First-principles data

- H interstitial in low-density amorphous InGaZnO$_4$ (4.75 g/cm³), q = -1, H–Ga = 1.68 Å, H–Zn = 1.83 Å, nearest O at 2.55 Å from H: DFT-r2SCAN (remark: a learned potential made the glass; this method's wavenumbers just missed their lab check) highest-frequency H vibrational mode (harmonic) 1478 cm⁻¹, Bader charge on H -0.45 e